Simulation summary

When tetragonal (P42/nmc) ZrO2 with Al on 6.25% of the cation sites and compensating vacancies on 1.56% of the O sites, with the dopants filling adjacent cation planes in turn, normal to the polar phase's c axis (stress-free, Zr30Al2O63 cell) is calculated with LDA (remark: not checked against measurements), the shortest axis of the pseudocubic unit cell is 5.013 Å, the intermediate pseudo-cubic cell parameter is 5.023 Å and the long-axis lattice parameter of the pseudocubic cell is 5.095 Å.
When polar orthorhombic ZrO<sub>2</sub> (space group Pca2₁) (in-plane cell vectors of the polar phase's (101) plane scaled by +2% biaxial strain, own orientation of lowest energy) is calculated with r2SCAN (remark: not checked against measurements), the shortest axis of the pseudocubic unit cell is 5.103 Å, the intermediate pseudo-cubic cell parameter is 5.173 Å and the long-axis lattice parameter of the pseudocubic cell is 5.299 Å.
We ran LDA on Y/V co-doped orthorhombic Pbcn HfO<sub>2</sub> with 3.12% Y and 3.12% V on the cation sites (zero stress, one Hf<sub>30</sub>YVO<sub>64</sub> special quasirandom structure (SQS)) (remark: not checked against measurements) and found that its shortest axis of the pseudocubic unit cell is 4.886 Å, its intermediate pseudo-cubic cell parameter is 5.135 Å and its long-axis lattice parameter of the pseudocubic cell is 5.632 Å.
We ran r2SCAN+rVV10 on the antipolar Pbca phase of ZrO<sub>2</sub> with Ga substituted on 6.25% of the cation sites and 1.56% of the O sites vacant for charge compensation (ε<sub>xx</sub> = ε<sub>yy</sub> = -3% referred to the polar phase's (111) plane, this phase's own lowest-energy orientation, one SQS realization, Zr<sub>30</sub>Ga<sub>2</sub>O<sub>63</sub>) (remark: not checked against measurements) and found that its shortest axis of the pseudocubic unit cell is 4.967 Å, its intermediate pseudo-cubic cell parameter is 5.041 Å and its long-axis lattice parameter of the pseudocubic cell is 5.195 Å.